DFT results

Formula; Symmetry; Method; Mean electron mass [m_e]
perovskite cerium scandate; -; r²SCAN+U; 28.00
BaHfSe2S; P4/mmm; r²SCAN+rVV10; 0.24
K3OBr; P4/mbm; r²SCAN+rVV10; 0.40
GdTa3O9; Pnma; DFT (r2SCAN); 1.40
scandium rhodium oxide (ScRhO3); P21/c; DFT (r2SCAN); 5.30
guanidinium hexafluorosilicate (SiC2N6H12F6); C2/m; r²SCAN+rVV10; 1.00
Ir(SH)S; P21/m; r²SCAN+rVV10; 0.53
manganese hexafluorozirconate (MnZrF6); R-3; r²SCAN+U; 26.00
ordered K0.5Li1.5PaSe3; C2/m; r²SCAN+rVV10; 13.00
C13H14CdCl2N2; P2/c; r²SCAN+rVV10; 1.40
AgPdO2; P2/m; DFT (r2SCAN); 0.68
AcWN3; R3c; DFT (r2SCAN); 0.76